Simulation summary

When a free-standing (011) film of 8 cation layers cut from polar orthorhombic (Pca21) Hf0.5Zr0.5O2 (polar axis c, Hf and Zr in alternate planes, with 1 × (O replaced by N on the positive face and O replaced by F on the negative face) per 37 Å² cell) is calculated with r2SCAN+rVV10 (remark: not checked against measurements), the surface energy σ (mean of both faces, relative to the crystal and free HF and NH3 and H2O at 0 K) is 2.04 J m⁻², the energy relative to the bulk monoclinic (P21/c) phase and free HF and NH3 and H2O at 0 K is 634.4 meV per cation, the energy of the parent bulk crystal relative to the bulk monoclinic (P21/c) phase is 38.7 meV per cation and the E_vac at the face with positive polarisation charge referenced to E_vac at the face with negative polarisation charge is -0.18 eV.
We ran LDA on r2SCAN+rVV10 geometries on an isolated HfO2(111) slab of 5 cation planes built from the cubic P-43m phase (in-plane lattice relaxed, with areas as cut, bare, held to its symmetry) (remark: not checked against measurements; keeps its phase only while its symmetry is held) and found that its surface energy σ (mean of both faces) is 1.18 J m⁻², its total energy relative to the bulk m-phase (P21/c) is 455.9 meV per cation and its magnitude of the vacuum-level step across the film is 0.54 eV.
When an isolated slab with 8 metal-atom layers built from bulk P42/nmc ZrO2 in the (100) orientation (NH3 adsorbed on both surfaces at 3 per 37 Å² each, indexed to lattice parameters 3.6, 3.6 and 5.2 Å) is calculated with PBEsol on r2SCAN+rVV10 geometries (remark: not checked against measurements), the surface energy σ (mean of both faces, relative to the crystal and free NH3 at 0 K) is 0.26 J m⁻², the relative energy (references: bulk monoclinic P21/c and free NH3, 0 K) is 153.6 meV per cation and the energy of the parent bulk crystal relative to the bulk monoclinic (P21/c) phase is 78.7 meV per cation.
When the 5-cation-layer rutile (P42/mnm) SnO2(100) slab in vacuum (clean slab) is calculated with r2SCAN+rVV10 (remark: not checked against measurements), the surface energy σ (mean of both faces) is 1.68 J m⁻², the energy relative to bulk rutile (P42/mnm) is 637.8 meV per cation and the magnitude of the vacuum-level step across the film is 0.00 eV.
When the 6-cation-layer rutile (P42/mnm) TiO2(100) slab in vacuum (2×2 cell, with 3 × (O replaced by 2 F) on each face per 54 Å² cell) is calculated with PBEsol on r2SCAN+rVV10 geometries (remark: not checked against measurements), the surface energy σ (mean of both faces, relative to the crystal and free HF and H2O at 0 K) is -0.38 J m⁻², the E_sub per substitution of 2 F for one O on the pristine slab, using HF and producing H2O (negative when energetically favoured) is -1.341 eV and the magnitude of the vacuum-level step across the film is 0.01 eV.
We ran RPBE on rescaled PBEsol geometries on a (132)-oriented surface of scandium trialuminide (Al3Sc) (L12 structure, unreconstructed, vicinal to (111), second lowest-energy edge termination in PBEsol at midway chemical potentials, whose least coordinated atom is Al with 6 neighbours, with 0.33 fewer Sc atoms per period than the crystal and its terraces would have) (remark: not checked against measurements) and found that its surface energy σ (chemical potentials midway between the pure elements' limits) is 1.42 J m⁻².
When an unsupported (-201) nanosheet of 8 cation layers taken from the θ polymorph of Al2O3 (C2/m) (Miller indices referred to a 11.8 × 2.9 × 5.6 Å cell, clean surface) is calculated with r2SCAN+rVV10 (remark: not checked against measurements), the surface energy σ (mean of both faces) is 1.64 J m⁻², the energy relative to the bulk α (corundum, R-3c) phase is 339.2 meV per cation, the energy of the crystal that it was cut from relative to the bulk α (corundum, R-3c) phase is 76.9 meV per cation and the magnitude of the vacuum-level step across the film is 0.00 eV.
We ran PBEsol on r2SCAN+rVV10 geometries on a wurtzite GaN (11-20) slab model (space group P63mc, 11 cation layers, no substrate) (clean slab) (remark: not checked against measurements) and found that its surface energy σ (mean of both faces) is 1.86 J m⁻², its energy relative to bulk wurtzite (P63mc) is 302.7 meV per cation and its magnitude of the vacuum-level step across the film is 0.00 eV.